- monoclinic VPaSr₂S₆ (P2₁/c, No. 14): r2SCAN shifted to the HSE06 gap static index of refraction (electronic only) 2.63, clamped-ion dielectric permittivity ε(∞) 6.89, refractive index at 589 nm 2.61, long-wavelength refractive-index anisotropy 0.092, birefringence at 589 nm 0.284, lowest photon energy with direct absorption coefficient α_dir ≥ 1 μm⁻¹ 1.87 eV
- orthorhombic VTl₂KCl₅ (Immm, No. 71): r2SCAN+U+rVV10 shifted to the HSE06 gap static index of refraction (electronic only) 1.88, clamped-ion dielectric permittivity ε(∞) 3.53, refractive index at 589 nm 1.93, long-wavelength refractive-index anisotropy 0.074, birefringence at 589 nm 0.087, Abbe no. 24
- hexagonal ZnKP (P6₃/mmc, No. 194): r2SCAN shifted to the HSE06 gap static index of refraction (electronic only) 2.60, clamped-ion dielectric permittivity ε(∞) 6.75, refractive index at 589 nm 2.97, long-wavelength refractive-index anisotropy 0.636, birefringence at 589 nm 0.955, lowest photon energy with direct absorption coefficient α_dir ≥ 1 μm⁻¹ 1.72 eV
- MoOF3 (Cm): r2SCAN+U+rVV10 shifted to the HSE06 gap static index of refraction (electronic only) 2.13, clamped-ion dielectric permittivity ε(∞) 4.55, refractive index at 589 nm 2.54, long-wavelength refractive-index anisotropy 0.477, birefringence at 589 nm 1.324, lowest photon energy with direct absorption coefficient α_dir ≥ 1 μm⁻¹ 1.99 eV
- monoclinic HgPb₂S₂I₂ (C2/m, No. 12): r2SCAN+rVV10 shifted to the HSE06 gap static index of refraction (electronic only) 2.65, clamped-ion dielectric permittivity ε(∞) 7.02, refractive index at 589 nm 2.89, long-wavelength refractive-index anisotropy 0.087, birefringence at 589 nm 0.090, Abbe no. 8.4
- monoclinic PuPbNa₂S₄ (P2/m, No. 10): r2SCAN shifted to the HSE06 gap static index of refraction (electronic only) 2.64, clamped-ion dielectric permittivity ε(∞) 6.95, refractive index at 589 nm 2.73, long-wavelength refractive-index anisotropy 0.418, birefringence at 589 nm 0.658, lowest photon energy with direct absorption coefficient α_dir ≥ 1 μm⁻¹ 1.17 eV
- tetragonal V₂Mg₂SrO₈ (I4₁cd, No. 110): r2SCAN shifted to the HSE06 gap static index of refraction (electronic only) 1.96, clamped-ion dielectric permittivity ε(∞) 3.84, refractive index at 589 nm 2.01, long-wavelength refractive-index anisotropy 0.041, birefringence at 589 nm 0.044, Abbe no. 29
- trigonal PdNaRbF₆ (P312, No. 149): r2SCAN shifted to the HSE06 gap static index of refraction (electronic only) 1.51, clamped-ion dielectric permittivity ε(∞) 2.28, refractive index at 589 nm 1.53, long-wavelength refractive-index anisotropy 0.010, birefringence at 589 nm 0.011, Abbe no. 34
- triclinic C₁₅H₁₀Br₂N₂O₂ (P1̄, No. 2): r2SCAN+rVV10 shifted to the HSE06 gap static index of refraction (electronic only) 1.92, clamped-ion dielectric permittivity ε(∞) 3.68, refractive index at 589 nm 2.05, long-wavelength refractive-index anisotropy 0.675, birefringence at 589 nm 0.882, Abbe no. 6.8
- orthorhombic K₃BF₆ (Cmc2₁, No. 36): r2SCAN shifted to the HSE06 gap static index of refraction (electronic only) 1.35, clamped-ion dielectric permittivity ε(∞) 1.84, refractive index at 589 nm 1.36, long-wavelength refractive-index anisotropy 0.002, birefringence at 589 nm 0.003, Abbe no. 110
- monoclinic UCrSr₂O₆ (P2₁/c, No. 14): r2SCAN+U shifted to the HSE06 gap static index of refraction (electronic only) 2.06, clamped-ion dielectric permittivity ε(∞) 4.26, refractive index at 589 nm 2.11, long-wavelength refractive-index anisotropy 0.013, birefringence at 589 nm 0.014, Abbe no. 30
- tetragonal OsNd₂O₅ (I4/m, No. 87): r2SCAN shifted to the HSE06 gap static index of refraction (electronic only) 2.33, clamped-ion dielectric permittivity ε(∞) 5.42, refractive index at 589 nm 2.52, long-wavelength refractive-index anisotropy 0.234, birefringence at 589 nm 0.594, lowest photon energy with direct absorption coefficient α_dir ≥ 1 μm⁻¹ 1.99 eV
- rhombohedral Sr₃Al₂Se₆O₁₈ (R3̄c, No. 167): r2SCAN shifted to the HSE06 gap static index of refraction (electronic only) 1.80, clamped-ion dielectric permittivity ε(∞) 3.24, refractive index at 589 nm 1.83, long-wavelength refractive-index anisotropy 0.133, birefringence at 589 nm 0.143, Abbe no. 41
- monoclinic ordered Sr₃As₁.₅P₀.₅ (P2₁/c, No. 14): r2SCAN+rVV10 shifted to the HSE06 gap static index of refraction (electronic only) 2.68, clamped-ion dielectric permittivity ε(∞) 7.19, refractive index at 589 nm 3.33, long-wavelength refractive-index anisotropy 0.051, birefringence at 589 nm 0.247, lowest photon energy with direct absorption coefficient α_dir ≥ 1 μm⁻¹ 1.54 eV
- monoclinic Nd₂CaPo₄ (P2/m, No. 10): r2SCAN+rVV10 shifted to the HSE06 gap static index of refraction (electronic only) 3.01, clamped-ion dielectric permittivity ε(∞) 9.06, refractive index at 589 nm 4.29, long-wavelength refractive-index anisotropy 0.195, birefringence at 589 nm 0.826, lowest photon energy with direct absorption coefficient α_dir ≥ 1 μm⁻¹ 1.95 eV
- orthorhombic Sr₃Li₂Si₂ (Pbcm, No. 57): r2SCAN shifted to the HSE06 gap static index of refraction (electronic only) 3.66, clamped-ion dielectric permittivity ε(∞) 13.4, refractive index at 589 nm 4.40, long-wavelength refractive-index anisotropy 0.194, birefringence at 589 nm 1.462, lowest photon energy with direct absorption coefficient α_dir ≥ 1 μm⁻¹ 1.18 eV
- BaLa3Ti4O12 (P1): r2SCAN+U shifted to the HSE06 gap static index of refraction (electronic only) 2.43, clamped-ion dielectric permittivity ε(∞) 5.92, refractive index at 589 nm 1.64, long-wavelength refractive-index anisotropy 0.131, birefringence at 589 nm 0.931, lowest photon energy with direct absorption coefficient α_dir ≥ 1 μm⁻¹ 1.68 eV
- cubic HfK₂F₆ (Fm3̄m, No. 225): r2SCAN shifted to the HSE06 gap static index of refraction (electronic only) 1.43, clamped-ion dielectric permittivity ε(∞) 2.06, refractive index at 589 nm 1.44, Abbe no. 92, lowest photon energy with direct absorption coefficient α_dir ≥ 1 μm⁻¹ 9.42 eV, computed energy difference ΔE (absorption onset minus band gap) 0.10 eV [observed: HfK2F6 (monoclinic, C2/c): refractive index 1.449 (single crystal, least principal value)]
- monoclinic TmO₂H₂Cl (P2₁/m, No. 11): r2SCAN+rVV10 shifted to the HSE06 gap static index of refraction (electronic only) 1.80, clamped-ion dielectric permittivity ε(∞) 3.25, refractive index at 589 nm 1.82, long-wavelength refractive-index anisotropy 0.070, birefringence at 589 nm 0.073, Abbe no. 56
- rhombohedral CoZnLi₂F₆ (R3, No. 146): r2SCAN+U shifted to the HSE06 gap static index of refraction (electronic only) 1.48, clamped-ion dielectric permittivity ε(∞) 2.20, refractive index at 589 nm 1.49, long-wavelength refractive-index anisotropy 0.007, birefringence at 589 nm 0.007, Abbe no. 82
- monoclinic YLaNBr₃ (C2/m, No. 12): r2SCAN+rVV10 shifted to the HSE06 gap static index of refraction (electronic only) 2.06, clamped-ion dielectric permittivity ε(∞) 4.24, refractive index at 589 nm 2.13, long-wavelength refractive-index anisotropy 0.063, birefringence at 589 nm 0.077, Abbe no. 21
- orthorhombic SeBr₃Cl (Pmn2₁, No. 31): r2SCAN+rVV10 shifted to the HSE06 gap static index of refraction (electronic only) 2.57, clamped-ion dielectric permittivity ε(∞) 6.61, refractive index at 589 nm 3.02, long-wavelength refractive-index anisotropy 0.888, birefringence at 589 nm 1.459, lowest photon energy with direct absorption coefficient α_dir ≥ 1 μm⁻¹ 2.71 eV
- trigonal PaLiNaBr₆ (P3̄1c, No. 163): r2SCAN+rVV10 shifted to the HSE06 gap static index of refraction (electronic only) 1.78, clamped-ion dielectric permittivity ε(∞) 3.16, refractive index at 589 nm 1.81, long-wavelength refractive-index anisotropy 0.016, birefringence at 589 nm 0.018, Abbe no. 37
- cubic SnNpF₆ (Fm3̄m, No. 225): r2SCAN shifted to the HSE06 gap static index of refraction (electronic only) 1.55, clamped-ion dielectric permittivity ε(∞) 2.39, refractive index at 589 nm 1.58, Abbe no. 22, lowest photon energy with direct absorption coefficient α_dir ≥ 1 μm⁻¹ 4.45 eV, computed energy difference ΔE (absorption onset minus band gap) 0.70 eV